{"compound": "amorphous-phase InGaZnO4", "system": "H atom (neighbours Ga at 1.67 Å (which has 4 O), In at 2.03 Å (5 O); nearest O at 2.49 and 2.50 Å) at an O vacancy holding two H (charge 0; as two H on metals; the missing O was bonded to 2 In, 1 Ga and 1 Zn; nearest metals Ga at 2.1 Å, In at 2.2 Å, Zn at 2.3 Å, In at 2.5 Å and Zn at 3.2 Å)", "method": "HSE06 on r2SCAN geometries", "remark": "such values missed their lab check, which had only other elements; a learned potential made the glass", "C_Q (e²qQ/h) of ²H [MHz]": 0.050, "EFG asymmetry parameter η": 0.60}
{"compound": "α-quartz SiO2", "space_group": "P3221", "system": "vacancy of O next to a vacancy of Si, charge -2", "method": "DFT (r2SCAN)", "Bader atomic charge at a single O site (distance to defect centre: 4.7 Å) [e]": -1.59, "Bader atomic charge at a single O site (distance to defect centre: 4.8 Å) [e]": -1.61, "Bader atomic charge at a single Si site (distance to defect centre: 4.9 Å) [e]": 3.23, "Bader atomic charge at a single O site (distance to defect centre: 5.6 Å) [e]": -1.61, "Bader atomic charge at a single O site (distance to defect centre: 6.0 Å) [e]": -1.62, "Bader atomic charge at a single Si site (distance to defect centre: 6.2 Å) [e]": 3.22}
{"compound": "Cl–H bond scission in adsorbed HCl on Mo(110) with a Cl precoverage of 5.3 × 10^14 cm⁻²", "system": "slab cell with a surface area of 1.12 nm²", "method": "optB88-vdW//rev-vdW-DF2", "remark": "the same calculation in rev-vdW-DF2 missed its lab check on clean surfaces' barriers; any barrier to entering the layer is left out; the saddle is mainly another motion than the bond's breaking", "transition-state energy relative to the gas-phase reactant [eV]": -0.11}
{"compound": "Ru (ruthenium)", "space_group": "P63/mmc, No. 194", "system": "large island of monatomic height on the (0001) surface, unreconstructed, Wulff shape at 0 K from the close-packed steps (A and B in turn) and the open step along [1-100]", "method": "LDA on rescaled PBEsol geometries", "remark": "the same calculation in r2SCAN+rVV10 missed its lab check; not converged with the slab's thickness or the k-mesh", "island aspect ratio (maximum width/minimum width)": 1.14, "share of the island's perimeter (taken by the close-packed steps (A and B in turn)) [%]": 95, "fraction of the island perimeter made up of open steps along [1-100] [%]": 5}
{"compound": "freestanding HfO2 membrane with (101) faces and 8 cation layers, derived from the polar oIII polymorph (Pca2_1)", "system": "slab at -3% equibiaxial strain, polar axis along [001], coverage of 1 OH⁻ (positive face) and 1 H⁺ (negative face) per 34 Å²", "method": "r2SCAN+rVV10", "remark": "not checked against measurements", "mid-film polar off-centering as a proportion of bulk, measured along the bulk off-centering direction [%]": 108, "size of the in-plane polar shift between the cation and anion sublattices in the middle of the film [Å]": 0.224, "mid-film polar displacement δz (cations relative to anions, z toward the positive face) [Å]": 0.243}
{"compound": "first intermediate in the aqueous cleavage of the Ge-O bond of Ge(OH)3-OH by H2O2 (keeping its O-O bond)", "system": "3 further explicit waters, etchant at 1 mol/L, associative path; at this point: adduct", "method": "ωB97M-V/SMD//B3LYP-D4", "Wiberg bond index (WBI) for the Ge-O bond to the departing group": 0.55, "partial charge on the central Ge from IAO population analysis [e]": 1.72, "intrinsic atomic orbital (IAO) charge of the departing oxygen [e]": -0.82}
{"compound": "clean Si(100)-p(2×2) with buckled dimers", "system": "S atom (bonded to H and C, and to Si of the surface) of intact adsorbed BuSH, surface coverage 0.85 nm⁻²", "method": "r2SCAN on r2SCAN+rVV10 geometries", "S Bader charge (ground state) [e]": -0.18, "S Bader charge (core-hole state, incl. hole charge) [e]": -0.21, "Bader electrons gained by the adsorbate upon core-hole creation (overestimates the charge transfer)": 0.41}
{"compound": "the reaction Rh(CH3C(O)CHC(CH2)O)(C2H4)2* → Rh(C2H4)2* + CH3C(O)CHC(CH2)O* on Rh(211)", "method": "optB88-vdW//rev-vdW-DF2", "remark": "this method puts whole depositions too far uphill; a pose with a barely broken bond is lower", "energy of reaction with all species adsorbed separately [eV]": -0.29}
{"compound": "m-zirconium dioxide", "system": "nitrogen interstitial, charge 0, spin 1/2, about C1 symmetry, nucleus: N with 1 O at 1.38 Å and 3 Zr at 2.20 to 2.74 Å, part of the defect and with the most spin", "method": "DD-PBE0 on HSE06 geometries", "remark": "this charge is never the stable one", "isotropic ¹⁴N hfcc [MHz]": 21.9, "b(¹⁴N) in A∥ = a + 2b [MHz]": 36.7, "quadrupolar coupling constant CQ for nitrogen-14 [MHz]": -5.89, "Voronoi spin population of the atom [electrons]": 0.687}
{"compound": "B3 aluminum phosphide", "system": "tungsten substituting for aluminum, charge state +1, 2 unpaired electrons, free-carrier scattering neglected, defect concentration 1 × 10²⁰ cm⁻³", "method": "r2SCAN + T-matrix and Boltzmann transport", "remark": "this method missed its lab check on dopants that give free carriers; the defect's scattering is probably a little low; leaves out scattering by the defect's spin or reorientation", "κL reduction at 300 K [%]": 65, "added lattice thermal resistivity Δ(1/κL) at 300 K [m K/kW]": 18}
{"compound": "HfO2/SiO2 bilayer on (001) silicon", "system": "O atom (bonded to 2 Si at 1.65 to 1.66 Å with an angle of 138°; 2.3 Å from the defect's centre; 0.1 Å into the Si from the Si/SiO2 interface at the channel's upper face) at a Si dangling bond (backed by two Si and one O) with added Cl (charge 0; 0.2 Å into the Si from the Si/SiO2 interface at the channel's upper face) in a stack", "method": "PBEsol ΔSCF on HSE06 geometries", "remark": "atoms' shifts narrowly missed their lab check; one small model of the interface", "ΔBE (O 1s, same atom, with defect minus without) [eV]": 0.15, "initial-state part of the defect-induced O 1s BE shift (same atom, with vs. without the defect) [eV]": 0.20, "O 1s chemical shift due to final-state effects, relative to the same atom in the defect-free system [eV]": -0.05}